{"compound": "(01-12) face of α-AlF3 after addition of one AlF3 formula unit", "system": "reaction Al* + 3 F* + NH3(g) → AlF2(NH2)(g) + HF(g) at the added Al atom (originally bonded to 5 F), 1.92 nm² cell", "method": "RPBE//r2SCAN+rVV10", "remark": "r2SCAN+rVV10 missed its lab check on which materials etch", "overall energy of reaction per atom etched [eV]": 2.66}
{"compound": "gas-phase abstraction MoH2(EtCp)2 + H → MoH2(cyclo[C(CH2CH2)CHCHCHCH])(EtCp) + H2", "method": "PW6B95-D3(BJ)//ωB97X-D3(BJ)", "remark": "the same calculation in ωB97M-V missed its lab check on activation energies", "enthalpy of the doublet transition state relative to the separated reactants at 298 K [kJ/mol]": 27.2}
{"compound": "the reaction Ru(CH2CHCHCH2)(PhEt)* + O* → Ru(PhEt)* + CH2CHCHCH2O* on Ru(10-15) precovered with 5.9 O per nm²", "system": "1.69 nm² cell, PhEt: ethylbenzene", "method": "harmonic transition-state theory on optB88-vdW//rev-vdW-DF2", "remark": "the same calculation in rev-vdW-DF2 missed its lab check on clean surfaces' barriers; the layer rearranges into a higher form than its reference, and a lower one may exist; the search may have missed a lower arrangement of the layer; only an estimate, as no saddle converged; may be too fast, as any rise to the separated fragments isn't counted", "common logarithm of the rate constant of the forward reaction in s⁻¹ per site, at 200 °C and unit coverages": 7.8, "common logarithm of the rate constant of the forward reaction in s⁻¹ per site, at 300 °C and unit coverages": 8.7, "common logarithm of the rate constant of the forward reaction in s⁻¹ per site, at 400 °C and unit coverages": 9.4}
{"compound": "amorphous In-Zn oxide (In:Zn = 1:5)", "system": "H atom (neighbours Zn at 1.74 Å (which has 3 O), In at 2.27 Å (5 O); nearest O at 2.75 and 2.96 Å) at an O vacancy holding one H (charge -1; as H on metal; the missing O was bonded to 1 In and 3 Zn; nearest metals Zn at 1.9 Å, Zn at 2.0 Å, Zn at 2.1 Å, In at 2.6 Å and Zn at 3.1 Å)", "method": "HSE06 on r2SCAN geometries", "remark": "such values missed their lab check, which had only other elements; a learned potential made the glass; metals trap two of the electrons, and in HSE06 such forms are almost never as stable as charge +1", "²H NMR quadrupolar coupling parameter C_Q [MHz]": 0.036, "quadrupolar asymmetry parameter ηQ": 0.21}
{"compound": "zinc-blende GaAs", "space_group": "F-43m", "system": "N on As's site next to Se on As's site, charge 0, spin 1/2, about Cs symmetry, nucleus: Ga with 1 N at 2.07 Å and 3 As at 2.49 to 2.50 Å, 3.29 Å from the atom with the most spin", "method": "DFT-HSE06", "remark": "this charge is never the stable one; the cell is far too small for this state; rough, as it's sensitive to the k-mesh; the isotropic part lacks core polarization", "⁶⁹Ga isotropic hyperfine coupling [MHz]": 157, "axial hyperfine coupling constant b of ⁶⁹Ga (with A∥ = a + 2b) [MHz]": 5.00}
{"compound": "a-Ga-Zn-O (cation ratio Ga:Zn = 1:2)", "system": "O atom (neighbours Ga at 1.86 Å (which has 4 O), Ga at 1.89 Å (3 O), Zn at 1.91 Å (3 O); 2.85 Å from the defect) at an O vacancy with one H 3.8 Å away (charge -1; as H on metal; the missing O was bonded to 2 Ga and 1 Zn; the metals nearest to the vacant site are Zn at 1.7 Å, Ga at 1.8 Å, Zn at 2.1 Å, Zn at 2.4 Å and Zn at 2.8 Å)", "method": "r2SCAN ΔSCF", "remark": "not checked against measurements; a learned potential made the glass; metals trap two of the electrons, and in HSE06 such forms are almost never as stable as charge +1; without the cell's charged background, about 0.2 eV higher per unit of positive charge", "O 1s chemical shift in binding energy, referenced to the average of all O sites in the defect-free film [eV]": 0.03}
{"compound": "clean In0.5Ga0.5As(110) surface", "system": "O atom (bonded to H and O, and to Ga of the surface) of intact adsorbed H2O2, coverage 0.69 per nm²", "method": "r2SCAN ΔSCF on r2SCAN+rVV10 geometries", "remark": "not checked against measurements; the alloy is an ordered stand-in; at best metastable, as a reacted form is lower", "initial-state O 1s core-level shift vs. O bonded to H and O in gas-phase H2O2 [eV]": 1.51}
{"compound": "a-In-Ga-O (cation ratio In:Ga = 1:5)", "system": "hydroxyl's O at interstitial H (charge +1)", "method": "r2SCAN with half a core hole", "remark": "such values missed their lab check; a learned potential made the glass; some sites include a lasting rearrangement of the glass", "mean O K-edge onset energy of the 9 sites coordinated by 1 In and 1 Ga (at a cross section of 0.25 Mb, 1 eV broadening, aligned to the experimental ZnO peak) [eV]": 533.78, "mean O K-edge onset energy of the 4 sites coordinated by 1 In and 2 Ga (at a cross section of 0.25 Mb, 1 eV broadening, aligned to the experimental ZnO peak) [eV]": 533.92, "center of gravity of the O K-edge absorption from 528 to 548 eV (mean of 32 sites, 1 eV broadening, energy scale calibrated to the measured ZnO peak) [eV]": 540.45, "lowest of 32 site-resolved oxygen K-edge absorption centroids (taken from 528 to 548 eV, spectra broadened by 1 eV and calibrated to the experimental ZnO peak) [eV]": 539.80, "centre of gravity of the oxygen K-edge X-ray absorption from 528 to 548 eV, with 1 eV broadening and the energy scale set by the measured ZnO peak, largest of 32 site values [eV]": 540.76, "O K-edge centroid scatter (1σ, 32 sites) [eV]": 0.21}
{"compound": "a-In-Ga-O (cation ratio In:Ga = 1:2)", "system": "O atom (bonded to 1 In and 2 Ga; 2.64 Å from the defect) at an O vacancy (charge +2; the missing O was bonded to 1 In and 2 Ga; nearest metals Ga at 1.7 Å, Ga at 2.0 Å, In at 2.5 Å, Ga at 3.0 Å and Ga at 3.0 Å)", "method": "LAK on r2SCAN geometries", "remark": "such values missed their lab check; a learned potential made the glass", "¹⁷O C_Q [MHz]": 5.27}
{"compound": "Si dangling bond (backed by two Si and one Ge) with As in place of the Si near the interface of SiO2 on Si0.5Ge0.5(001) strained to Si", "system": "0.8 Å into the Si0.5Ge0.5 from interface 2", "method": "DFT-HSE06", "remark": "one site in one model", "M_tot (spin) for charge state 0 [μ_B]": 0.00, "nearest-neighbor distance of the As atom, to Si, charge state 0 [Å]": 2.429, "Q(As) from IAO analysis, charge state 0 [e]": -0.14}
{"compound": "P substituted for Mo at the coincidence interface of tetragonal MoSi2(110) and the O-terminated α-quartz SiO2(0001) surface", "system": "one solute atom per 1.59 nm², matched at 9:7 surface cells, rotated by 19°, SiO2 strained by 4.4% and 4%", "method": "RPBE", "remark": "the same calculation in r2SCAN missed its lab check; an idealized interface, with no sites tried inside the SiO2; the partner has distorted; the conductor would break within itself first; the fracture surfaces are metastable; the bare oxygen-rich face may have a lower form", "Rice-Wang strengthening energy per solute atom (positive = strengthening, negative = embrittling), solute remaining on the MoSi2 surface [eV]": -0.71}
{"compound": "α-Al2O3", "system": "fluorine substitutional on oxygen complexed with a carbon substitutional on oxygen, charge 0, spin 1/2, about C1 symmetry, nucleus: O with 4 Al at 1.82 to 1.98 Å, 2.78 Å from the atom with the most spin", "method": "DD-PBE0 on HSE06 geometries", "¹⁷O isotropic hyperfine coupling constant [MHz]": -25.0, "axial component of the ¹⁷O hyperfine tensor, (A∥ − A_iso)/2 [MHz]": -5.11, "¹⁷O quadrupolar coupling constant CQ [MHz]": 2.22, "local spin population from Voronoi analysis [electrons]": 0.035}